Calculated properties

gas-phase dissociative electron attachment e⁻ + Ti(OMe)4(OMe2) → Ti(OMe)3(OMe2) + OCH3⁻ by B2GP-PLYP-D3(BJ)//ωB97X-D3(BJ) (remark: not checked against measurements) => thermodynamic energy threshold E_thr at 0 K 2.59 eV
CH3CH2I on Rh(111) at an initial Cp coverage of 1.9 nm⁻², A = 1.57 nm² by rev-vdW-DF2 (remark: this method missed its lab check on clean surfaces; the clean surface's cell may differ in width) => change in adsorption energy relative to the clean surface (positive = weaker binding) 0.21 eV